DFT results

amorphous InGaZnO4 (cooled at 270 K/ps), O atom (neighbours Zn at 1.90 Å (which has 4 O), Zn at 1.95 Å (4 O), In at 2.09 Å (5 O), Zn at 2.09 Å (5 O); 3.29 Å from the defect) at an O vacancy (charge 0; the missing O was bonded to 1 In, 1 Ga and 1 Zn; nearest metals Ga at 1.6 Å, In at 2.4 Å, Zn at 2.5 Å, Zn at 2.8 Å and In at 3.0 Å) by LAK on r²SCAN geometries (remark: such values missed their lab check; a learned potential made the glass; it may ionize in a larger cell) => ¹⁷O QCC (C_Q) -2.29 MHz, electric field gradient asymmetry parameter 0.58